Formula, Symmetry, Method, Compression modulus [GPa]
SiTaZr, "Pnma, orthorhombic", r²SCAN, 171
CaCu4Ga, Cmmm, r²SCAN, 100